{"formula": "an SnS-type monolayer of SnSiS2 (Si and S above, Sn and S below)", "case": "relaxed from a polar start", "xc": "r²SCAN", "remark": "not checked against measurements; another form is lower than the polar one", "effective charge of a metal atom over its polar displacement [e]": 3.8}
{"formula": "SnS-type PbGeSSe monolayer with Ge and Se on top and Pb and S on the bottom", "case": "relaxed from a polar start", "xc": "r2SCAN+rVV10", "remark": "not checked against measurements", "effective charge of a metal atom over its polar displacement [e]": 4.7}